Calculated properties

Task: estimate the ωB97M-V/SMD//B3LYP-D4 result for the fourth transition state in the aqueous cleavage of the Ti-O bond of TiF3-OTi(OH)3 (a cluster model of TiO2) by HF2⁻ (3 further explicit waters, etchant at 1 mol/L, a path on which the metal first binds the new group; at this point: Ti-O breaks).
Answer: Ti-O Wiberg bond order (bond to the leaving group) 0.03, intrinsic atomic orbital charge on the central Ti 1.71 e and intrinsic atomic orbital charge on the leaving O -0.76 e

Q: What does ωB97M-V/SMD//B3LYP-D4 give for the first TS on the Ti–O cleavage pathway for F⁻ attack on the TiO2 model cluster Ti(OH)3-OTi(OH)3 in aqueous solution (3 further explicit waters, etchant at 1 mol/L, a path on which the metal first binds the new group; at this point: Ti-F forms)?
A: The Ti-O Wiberg bond order (bond to the leaving group) is 0.87, the intrinsic atomic orbital charge on the central Ti is 1.49 e, the intrinsic atomic orbital charge on the leaving O is -0.78 e and the Ti-F Wiberg bond order (forming bond) is 0.09.

Task: estimate the ωB97M-V/SMD//B3LYP-D4 result for the second intermediate in the aqueous cleavage of the Ti-O bond of Ti(OH)3-OSi(OH)3 (a cluster model of a silicate of Ti) by HF2⁻ (3 further explicit waters, etchant at 1 mol/L, a path on which the metal first binds the new group; at this point: with the bond whole and a new group other than water on the metal).
Answer: Ti-O Wiberg bond order (bond to the leaving group) 0.81, intrinsic atomic orbital charge on the central Ti 1.54 e and intrinsic atomic orbital charge on the leaving O -0.92 e

Q: What does ωB97M-V/SMD//B3LYP-D4 give for the second intermediate in the aqueous cleavage of the Ti-O bond of Ti(OH)2F-OTi(OH)3 (a cluster model of TiO2) by F⁻ (3 further explicit waters, etchant at 1 mol/L, a path on which the metal first binds the new group; at this point: with the bond whole and a new group other than water on the metal)?
A: The Ti-O Wiberg bond order (bond to the leaving group) is 0.43, the intrinsic atomic orbital charge on the central Ti is 1.51 e and the intrinsic atomic orbital charge on the leaving O is -0.82 e.

Task: estimate the ωB97M-V/SMD//B3LYP-D4 result for the first transition state for cleavage of the Ti–O bond in the TiO2 cluster model Ti(OH)3-OTi(OH)3 by HF2⁻ in aqueous solution (3 further explicit waters, etchant at 1 mol/L, a path on which the metal first binds the new group; at this point: Ti-F forms and H transfer).
Answer: Ti-O Wiberg bond order (bond to the leaving group) 0.90, intrinsic atomic orbital charge on the central Ti 1.49 e, intrinsic atomic orbital charge on the leaving O -0.76 e and Ti-F Wiberg bond order (forming bond) 0.07

Q: What does ωB97M-V/SMD//B3LYP-D4 give for the first transition state in the aqueous cleavage of the Ti-O bond of Ti(OH)3-OTi(OH)3 (a cluster model of TiO2) by HBr (3 further explicit waters, etchant at 1 mol/L, its parts already together, a path on which the metal first binds the new group; at this point: Ti-Br forms and H transfer)?
A: The Ti-O Wiberg bond order (bond to the leaving group) is 0.63, the intrinsic atomic orbital charge on the central Ti is 1.48 e, the intrinsic atomic orbital charge on the leaving O is -0.78 e and the Ti-Br Wiberg bond order (forming bond) is 0.27.

Task: estimate the ωB97M-V/SMD//B3LYP-D4 result for the fourth transition state in the aqueous cleavage of the Ti-O bond of Ti(OH)3-OTi(OH)3 (a cluster model of TiO2) by HO2⁻ (keeping its O-O bond) (3 further explicit waters, etchant at 1 mol/L, a path on which the metal first binds the new group; at this point: H transfer).
Answer: Ti-O Wiberg bond order (bond to the leaving group) 0.62, intrinsic atomic orbital charge on the central Ti 1.44 e and intrinsic atomic orbital charge on the leaving O -0.84 e

Q: What does ωB97M-V/SMD//B3LYP-D4 give for the second transition state in the aqueous cleavage of the Ti-O bond of Ti(OH)3-OSi(OH)3 (a cluster model of a silicate of Ti) by H3PO4 (3 further explicit waters, etchant at 1 mol/L, a path on which the metal first binds the new group; at this point: H transfer)?
A: The Ti-O Wiberg bond order (bond to the leaving group) is 0.43, the intrinsic atomic orbital charge on the central Ti is 1.43 e and the intrinsic atomic orbital charge on the leaving O is -0.93 e.

Task: estimate the ωB97M-V/SMD//B3LYP-D4 result for the third transition state for cleavage of the Ti–O bond in the TiO2 cluster model Ti(OH)3-OTi(OH)3 by H2PO4⁻ in aqueous solution (3 further explicit waters, etchant at 1 mol/L, a path on which the metal first binds the new group; at this point: 2 H transfers).
Answer: Ti-O Wiberg bond order (bond to the leaving group) 0.53, intrinsic atomic orbital charge on the central Ti 1.48 e and intrinsic atomic orbital charge on the leaving O -0.77 e

Task: estimate the ωB97M-V/SMD//B3LYP-D4 result for the first intermediate in the aqueous cleavage of the Ti-O bond of Ti(OH)3-OTi(OH)3 (a cluster model of TiO2) by H2PO4⁻ (3 further explicit waters, etchant at 1 mol/L, a path on which the metal first binds the new group; at this point: with the bond whole and a new group other than water on the metal).
Answer: Ti-O Wiberg bond order (bond to the leaving group) 1.01, intrinsic atomic orbital charge on the central Ti 1.50 e and intrinsic atomic orbital charge on the leaving O -0.76 e

Q: What does ωB97M-V/SMD//B3LYP-D4 give for the 2nd TS of Ti-O scission in TiO2 wet etching (etchant HCl, water solvent, cluster model TiF3-OTi(OH)3) (3 further explicit waters, etchant at 1 mol/L, its parts already together, a path on which the metal first binds the new group; at this point: H transfer)?
A: The Ti-O Wiberg bond order (bond to the leaving group) is 0.56, the intrinsic atomic orbital charge on the central Ti is 1.55 e and the intrinsic atomic orbital charge on the leaving O is -0.79 e.

Q: What does ωB97M-V/SMD//B3LYP-D4 give for the second intermediate in the aqueous cleavage of the Ti-O bond of Ti(OH)3-OTi(OH)3 (a cluster model of TiO2) by H2O2 (keeping its O-O bond) (3 further explicit waters, etchant at 1 mol/L, a path on which the metal first binds the new group; at this point: with the bond whole and a new group other than water on the metal)?
A: The Ti-O Wiberg bond order (bond to the leaving group) is 0.89, the intrinsic atomic orbital charge on the central Ti is 1.49 e and the intrinsic atomic orbital charge on the leaving O is -0.75 e.